{"compound": "clean Ru(0001) surface", "system": "reaction Hf(MeCp)2Me(OMe) → C14H19HfO* + H* (by C-H scission; Hf(MeCp)2Me(OMe) = methoxo(methyl)bis(methylcyclopentadienyl)hafnium) at a full inhibitor layer of 3-hexyne (bound by hexyne → C6H9* + ½ H2; 3.2 per nm²), cell footprint 1.57 nm²", "method": "r2SCAN+rVV10", "interatomic distance between the reacting carbon and hydrogen atoms at the transition state [Å]": 1.85, "interatomic distance between the reacting hydrogen and ruthenium atoms at the transition state [Å]": 2.05, "interatomic distance between the reacting carbon and ruthenium atoms at the transition state [Å]": 2.51}